Computed values

Formula; Space group; Case; Method; Remark; Result
Cu replacing Ti at the Σ5 [001] tilt boundary with symmetric (210) boundary planes in NaCl-structure TiN; -; 1 solute atom per 0.80 nm²; DFT (r2SCAN); "not checked against measurements; the solute relaxes over 1 Å off that site"; segregation energy at the most stable site, relative to a substitutional site in bulk TiN (negative = favorable segregation) -0.89 eV
amorphous InGaO_x (In/Ga = 1/1); -; O atom (bonded to 1 In and 2 Ga at 1.84 to 2.19 Å), undefected host, quenched structure no. 8; r2SCAN with semicore states; "such values missed their lab check; a learned potential made the glass"; ¹⁷O C_Q 3.46 MHz
Si(100)-(2×1), with one H on each dimer atom; -; recoil ejection of H from the surface, kick 50° from the outward normal at a random open azimuth to the H atom, which has 1 H-Si bond to the surface and is outermost, 1.18 nm² cell at 0 K; r2SCAN+rVV10 on r2SCAN geometries; the same calculation in r2SCAN missed its lab check on differences between elements' cohesive energies; unrelaxed binding energy of H (cost of removal as a neutral atom, all atoms fixed) 3.52 eV
bare GaN(10-10) surface; -; ordered monolayer of the carboxylic acid C8H8O2 (R-COOH → RCOO* + H*, R = benzyl, H* on a surface anion), surface density 2.43 molecules per nm², 2 in each cell; rev-vdW-DF2; this kind of calculation missed its lab check; film thickness from the topmost atom of the uncoated substrate to the topmost atom of the monolayer, ignoring hydrogen 4.7 Å
aqueous [Bi(C3H4N2)2(H2O)6]³⁺; -; "dodecahedral, singlet, ligand bound by 2 ring N, protonated at ring N ×2; ligand, in any protonation state: pyrazole"; B3LYP-D4/C-PCM with 12 explicit outer waters; -; "mean bismuth–ring nitrogen bond length 2.500 Å; Bi–water bond distance (avg.) 2.570 Å; number of H-bonds donated to outer-shell waters 12; total number of HBs accepted from the outer solvating waters 3"
amorphous InZnO_x (In/Zn = 2/1); -; "In atom (with a share of the trapped electrons; neighbours O at 2.11, 2.21, 2.27 and 2.52 Å; nearest metal In at 2.86 Å; 1.65 Å from the defect) at an O vacancy (charge 0; the missing O was bonded to 3 In and 1 Zn; nearest metals In at 1.6 Å, Zn at 1.8 Å, In at 2.0 Å, In at 2.9 Å and In at 3.7 Å)"; LAK ΔSCF on r2SCAN geometries; "not checked against measurements; a learned potential made the glass; includes a lasting rearrangement of the glass"; In 3d binding energy relative to the average for indium in the defect-free film -0.06 eV
adsorbed 2-atom Mn cluster on hydroxylated monoclinic-phase HfO₂(-111) carrying 2.3 terminal and 2.3 bridging OH per nm²; -; lowest-energy 3D or upright configuration; r2SCAN+rVV10; its magnetic state differs between methods; "d_min(Mn-Mn) in the cluster 2.91 Å; shortest distance to a surface H atom 2.18 Å; sum of the Bader charges of the cluster atoms 0.41 e; net Hirshfeld spin moment of the cluster 10.2 μ_B; cluster–substrate binding energy excluding the relaxation of the detached cluster (positive = bound) 1.21 eV"
ZnSe (space group F-43m) doped with I to 1.4×10²¹ cm⁻³ (6.25% substitution of Se); -; without spin-orbit coupling, periodic arrangement of neutral dopant atoms, undoped bulk r2SCAN cell dimensions; HSE06 on r2SCAN geometries; not checked against measurements; dopant scattering strength for electrons 1.25 eV from the band edge at scattering vector 1.11 Å⁻¹, as rms matrix element times cell volume 25 eV Å³
wurtzite AlN; -; Ir-for-Al substitution, charge +1, spin 1/2, about C1 symmetry, nucleus: Al with 4 N at 1.87 to 1.88 Å, 3.25 Å from the atom with the most spin; PBEsol on HSE06 geometries; -; integrated spin magnetization in the atom's Voronoi volume 0.018 electrons
AlSb; F-43m; under (111)[-1-12] shear, all other stress components relaxed; DFT-PBEsol; -; "true (Cauchy) shear stress when sheared by 1.4% 0.34 GPa; true (Cauchy) shear stress when sheared by 3.5% 0.88 GPa; true (Cauchy) shear stress when sheared by 7% 1.83 GPa; true (Cauchy) shear stress when sheared by 10.5% 2.85 GPa; true (Cauchy) shear stress when sheared by 14% 3.90 GPa; true (Cauchy) shear stress when sheared by 17.5% 4.90 GPa"
In₂O₃ in non-crystalline form; -; reaction In-O + H2S → In-SH + H-O of one molecule with one In-O bond, at one 2.32 Å In–O bond chosen for a low-energy product, with the attacked In bonded to 5 O and the leaving O bonded to 4 In at 90°, 105° and 135° to the bond; PBE0-D3(BJ) on r2SCAN+rVV10 geometries; "the same calculation in r2SCAN+rVV10 missed its lab check on reaction energies; a learned potential made the glass; other bonds change too; the search is unsure in glasses with a metal; the molecule falls apart with no barrier; includes a lasting rearrangement of the glass"; ΔEr with respect to the isolated gas molecule and the empty glass host (exothermic if < 0) 0.58 eV
H at an interstitial site in amorphous In-Hf oxide (In:Hf = 5:1 at. ratio); -; 155-atom model no. 1; DD-PBE0; "a learned potential made the glass; not checked against measurements"; "conduction band minimum minus the (+1/-1) transition level from the lowest formation energy over sites in each charge state (only the hydride included for -1) -0.78 eV; depth of the thermodynamic transition level ε(+1/-1) below the CBM, using the most stable site for each charge -0.38 eV"